Compound	Space group	Case	Method	Remark	Result
tetragonal intermetallic Sc4ZrPd5(101) surface	P4/mmm, No. 123	9.5 Å film	r2SCAN	-	surface formation energy 1.66 J m-2
Ti4Mn16AlGa3	P-43m	-	PBEsol	-	density of states N(E) averaged over approximately EF ± 0.4 eV 1.257 states/eV per atom; spin polarisation of the electronic states near the Fermi level 0.45 %; highest spin moment of any atom 0.011 μB
tetragonal AgSn2GeAs4	I-42m, No. 121	neutral silver monovacancy (V_{Ag}), 32-atom cell, from the pure elements	r2SCAN	-	defect formation energy -0.19 eV
cubic manganese iridium silicide (Mn2IrSi)	F-43m, No. 216	-	PBEsol	-	θD from elastic constants 452.3 K
β1-Cu3Al	-	cadmium-for-aluminum substitution (Cd_{Al}), 12.5% Cd	MS-B86bl	-	density of states N(E) averaged over approximately EF ± 0.4 eV 0.269 states/eV per atom
tetragonal intermetallic AgCu2	I4/mmm, No. 139	neutral silver monovacancy (V_{Ag}), 27-atom cell, Cu-rich	HSE06	doubtful: it includes the strain energy of another functional's geometry	defect formation energy 0.99 eV
TaCuAl6	P4/mmm	Mn substituting for Cu, 1 in 4	HSE06	-	ΔE_sub 0.30 eV
NbV2S6	P-31m	-	r²SCAN+D3(BJ)	-	formation enthalpy -1.16 eV/atom
rhombohedral rubidium lanthanum selenide (RbLaSe2)	R-3m, No. 166	(11-20) slab, 17.6 Å film	WC	-	E_vac − E_CBM 2.33 eV
FePt2Ni	P4/mmm	W substituting for Ni, 1 in 8	PBEsol	-	density of states N(E) averaged over approximately EF ± 0.4 eV 0.965 states/eV per atom; spin polarisation of the electronic states near the Fermi level -52.31 %; cell spin magnetic moment 34.07 μB; highest spin moment of any atom 3.147 μB
Ba3MoO6	R-3	-	r2SCAN	-	volume 18.4 Å3/atom
monoclinic SrCaCo4Ga3B	C2, No. 5	-	AM05	doubtful: it includes the strain energy of another functional's geometry	alloy formation enthalpy from the F222 parent compounds SrCaCo4Ga4 and SrCaCo4B4 15.30 meV atom⁻¹
La2Cu9Mn3P7	P-6	Sb substituting for P (next to 3 Cu and 6 Mn), 1 in 14	PET-OMat-S (machine-learned potential)	not the ground state	ΔE_sub 1.26 eV
monoclinic tungsten chloride (WCl4)	C2/m, No. 12	tellurium-for-chlorine substitution (Te_{Cl}) (site 1 of 3), 1 in 24	MACE-MPA-0 (machine-learned potential)	doubtful: it includes the strain energy of another functional's geometry	ΔE_sub 1.07 eV
monoclinic YTiSi2O7	C2, No. 5	neutral silicon monovacancy (V_{Si}), 33-atom cell	r²SCAN0	doubtful	computed widest band gap in the vicinity of the Fermi level 3.675 eV
Cs3RbAg2Bi2	Pm	-	HSE12	-	computed widest band gap in the vicinity of the Fermi level 1.539 eV; computed energy gap between occupied and unoccupied states 1.539 eV